DFT results

Q: What does r²SCAN molecular dynamics give for the recoil ejection of Si from the surface of bare Si(111), with adatoms and rest atoms (2×2) (kick along the outward normal to the Si atom, which has 4 Si-Si bonds to the surface and is outermost, 1.54 nm² cell at 0 K, one trajectory after a recoil of 6.834 eV)?
A: The ΔE_pot(t = 8.04 fs) is 1.00 eV, the ΔE_pot(t = 17.19 fs) is 2.62 eV, the ΔE_pot(t = 26.39 fs) is 3.84 eV, the ΔE_pot(t = 40.66 fs) is 4.76 eV, the ΔE_pot(t = 59.53 fs) is 5.08 eV and the ΔE_pot(t = 82.85 fs) is 5.41 eV.